crystal	symmetry	functional	result
strontium rhodium silicide (SrRhSi2)	Cmcm	r2SCAN meta-GGA	volumetric mass density 5.24 g/cm3; formation energy ΔE_cp relative to the most competing phases 53 meV atom⁻¹; atomisation energy per atom 4.86 eV/atom; density of states at the Fermi level 0.41 per eV per atom
DyOS2Sc	P4/nmm	r2SCAN meta-GGA	heat of formation -2.78 eV/atom